Computed values

gaseous BMe2Br⁺, doublet, cation of: bromodimethylborane | ωB97X-D3(BJ) | Hirshfeld charge on the B atom 0.25 e | least positive Hirshfeld charge on one methyl ligand 0.11 e | most positive Hirshfeld charge on one methyl ligand 0.22 e | Hirshfeld charge on the Br atom 0.41 e | Hirshfeld spin population on the B atom 0.08 | lowest Hirshfeld spin population on one methyl ligand 0.02
gaseous BCl(PH3), name: chloro(phosphine)boron | ωB97X-D3(BJ) (remark: a ground state's spin is unsure; the neutral has a lower form) | Hirshfeld charge on the B atom -0.01 e | Hirshfeld charge on the Cl atom -0.01 e | Hirshfeld charge on the phosphine ligand 0.02 e
gaseous BHF2, name: difluoroborane | ωB97X-D3(BJ) | Hirshfeld charge on the B atom 0.34 e | Hirshfeld charge on the H atom -0.04 e | Hirshfeld charge on each F atom -0.15 e
gaseous BH2(NH3)⁻, singlet, in loosely held pieces, anion of: amminedihydridoboron | ωB97X-D3(BJ) | Hirshfeld charge on the B atom -0.01 e
gaseous BH⁻, doublet, anion of: boron monohydride | ωB97X-D3(BJ) (remark: more diffuse functions might bind the anion more) | Hirshfeld charge on the B atom -0.81 e | Hirshfeld charge on the H atom -0.19 e | Hirshfeld spin population on the B atom 0.93 | Hirshfeld spin population on the H atom 0.07
gaseous BI⁺, doublet, cation of: boron monoiodide | ωB97X-D3(BJ) | Hirshfeld charge on the B atom 0.46 e | Hirshfeld charge on the I atom 0.54 e | Hirshfeld spin population on the B atom 0.89 | Hirshfeld spin population on the I atom 0.11
gaseous BMe2(NEtMe)⁺, doublet, cation of: (ethylmethylamino)dimethylborane | ωB97X-D3(BJ) | Hirshfeld charge on the B atom 0.26 e | Hirshfeld charge on each methyl ligand 0.05 e | Hirshfeld charge on the ethylmethylamido ligand 0.64 e | Hirshfeld spin population on the B atom 0.03 | Hirshfeld spin population on each methyl ligand 0.04 | Hirshfeld spin population on the ethylmethylamido ligand 0.88
gaseous BH(PH3)⁺, doublet, cation of: hydrido(phosphine)boron | ωB97X-D3(BJ) | Hirshfeld charge on the B atom 0.27 e | Hirshfeld charge on the lone H on the central B 0.02 e | Hirshfeld charge on the phosphine ligand 0.71 e | Hirshfeld spin population on the B atom 0.76 | Hirshfeld spin population on the lone H on the central B 0.04 | Hirshfeld spin population on the phosphine ligand 0.20
gaseous BMe2(StBu)⁺, doublet, cation of: (tert-butanethiolato)dimethylborane | ωB97X-D3(BJ) | Hirshfeld charge on the B atom 0.21 e | Hirshfeld charge on each methyl ligand 0.05 e | Hirshfeld charge on the tert-butanethiolato ligand 0.69 e | Hirshfeld spin population on the B atom 0.03 | Hirshfeld spin population on each methyl ligand 0.04 | Hirshfeld spin population on the tert-butanethiolato ligand 0.90
gaseous BCl2(OtBu), name: (tert-butoxy)dichloroborane | ωB97X-D3(BJ) | Hirshfeld charge on the B atom 0.21 e | Hirshfeld charge on each Cl atom -0.08 e | Hirshfeld charge on the tert-butoxo ligand -0.02 e
gaseous BH2Et, name: ethylborane | ωB97X-D3(BJ) | Hirshfeld charge on the B atom 0.17 e | Hirshfeld charge on each lone H on the central B -0.06 e | Hirshfeld charge on the ethyl ligand -0.05 e
gaseous BMe2(NHtBu), name: (tert-butylamino)dimethylborane | ωB97X-D3(BJ) | Hirshfeld charge on the B atom 0.17 e | Hirshfeld charge on each methyl ligand -0.08 e | Hirshfeld charge on the tert-butylamido ligand 0.01 e
gaseous BCl2(OSiMe3)⁺, doublet, cation of: dichloro(trimethylsiloxy)borane | ωB97X-D3(BJ) | Hirshfeld charge on the B atom 0.25 e | least positive Hirshfeld charge on one Cl atom -0.02 e | most positive Hirshfeld charge on one Cl atom 0.00 e | Hirshfeld charge on the trimethylsiloxo ligand 0.77 e | Hirshfeld spin population on the B atom 0.00 | Hirshfeld spin population on each Cl atom 0.00
gaseous BCl, name: boron monochloride | ωB97X-D3(BJ) | Hirshfeld charge on the B atom 0.00 e | Hirshfeld charge on the Cl atom 0.00 e
gaseous BH2(NCO), name: (isocyanato)borane | ωB97X-D3(BJ) | Hirshfeld charge on the B atom 0.23 e | Hirshfeld charge on each H atom -0.05 e | Hirshfeld charge on the isocyanato ligand -0.13 e
gaseous B(SiMe3)Cl2⁺, doublet, cation of: dichloro(trimethylsilyl)borane | ωB97X-D3(BJ) | Hirshfeld charge on the B atom 0.19 e | Hirshfeld charge on the trimethylsilyl ligand 0.57 e | Hirshfeld charge on each Cl atom 0.12 e | Hirshfeld spin population on the B atom 0.34 | Hirshfeld spin population on the trimethylsilyl ligand 0.39 | Hirshfeld spin population on each Cl atom 0.14